Calculated properties

With PBEsol, we obtain for ScCuSnSe2Te (Cmcm, #63) a cell volume per atom of 22.9 Å³ per atom. Calculations on Mo3WSi4Ge4 (Immm, #71) with PET-OMat-S (machine-learned potential) yield a cell volume per atom of 14.5 Å³ per atom. Calculations on VB3 (C2/m, #12) with PBEsol yield a cell volume per atom of 7.6 Å³ per atom. With PBEsol, we obtain for KNaCuS2 (Cmc21) a cell volume per atom of 21.5 Å³ per atom. With PBEsol, we obtain for Nb4N3 (Fmmm, #69) a cell volume per atom of 11.7 Å³ per atom. With MACE-MPA-0+D3(BJ) (machine-learned potential), we obtain for Rb4STe (R-3m) a cell volume per atom of 44.0 Å³ per atom. Calculations on Hf4Mn2Fe3Co3 (P-1, #2) with r²SCAN (remark: doubtful) yield a cell volume per atom of 14.5 Å³ per atom. With PBEsol, we obtain for RuIr2NiAl4 (P4mm, #99) a cell volume per atom of 12.9 Å³ per atom.